Simulation summary

Al-site Fe (Fe_Al) in wurtzite aluminum nitride (net spin 5 μB at charge 0 and 4 μB at charge -1) was studied in DFT-r2SCAN, where its mass-weighted displacement ΔQ between the charge states (0/-1) equals 0.75 amu^½ Å and its largest displacement of an atom between the charge states (0/-1) equals 0.09 Å.
The C–vacancy complex (C_O–V_O) in α-aluminum oxide (R-3c) (net spin 1 μB at charge -1 and 0 μB at charge -2, in a metastable form at charge -1) was studied in HISS, where its mass-weighted displacement ΔQ between the charge states (-1/-2) equals 1.70 amu^½ Å and its largest displacement of an atom between the charge states (-1/-2) equals 0.18 Å.
The In–vacancy complex (In_Ga–V_Ga) in hexagonal gallium nitride (net spin 3 μB at charge 0 and 2 μB at charge -1) was studied in DFT-HSE06 (remark: the spin is unsure), where its mass-weighted displacement ΔQ between the charge states (0/-1) equals 1.88 amu^½ Å and its largest displacement of an atom between the charge states (0/-1) equals 0.11 Å.
S on O's site next to interstitial H in α-quartz SiO2 (P3221) (net spin 1 μB at charge +2 and 0 μB at charge +1, in a metastable form at charge +1) was studied in HISS (remark: the same atoms are lower as another defect; the pair isn't bound at some charges), where its mass-weighted displacement ΔQ between the charge states (+2/+1) equals 2.92 amu^½ Å and its largest displacement of an atom between the charge states (+2/+1) equals 0.22 Å.